First-principles data

intermediate minimum on the potential energy surface for the gas-phase ligand exchange RhCl(CO)2 + SiF4 → RhF(CO)2 + SiClF3, spin multiplicity 1, containing both the breaking and the forming bonds / ωB97X-D3(BJ) / interatomic distance R(Rh-Cl) for the bond cleaved during the reaction 2.34 Å / MBO(Rh–Cl) for the bond broken during the reaction 0.52 / interatomic distance R(Si-F) for the bond cleaved during the reaction 1.77 Å / MBO(Si–F) for the bond broken during the reaction 0.72 / Rh–F distance (bond formed in the reaction) 2.07 Å / rhodium-fluorine bond order from Mayer analysis for the bond that the reaction forms 0.24
prereaction complex for the ligand exchange RhCl(CO)2(g) + BBr3(g) → RhBr(CO)2(g) + BBr2Cl(g), spin singlet / ωB97X-D3(BJ) / interatomic distance R(Rh-Cl) for the bond cleaved during the reaction 2.29 Å / MBO(Rh–Cl) for the bond broken during the reaction 0.96 / interatomic distance R(B-Br) for the bond cleaved during the reaction 2.04 Å / MBO(B–Br) for the bond broken during the reaction 0.87 / Rh–Br distance (bond formed in the reaction) 2.50 Å / rhodium-bromine bond order from Mayer analysis for the bond that the reaction forms 0.60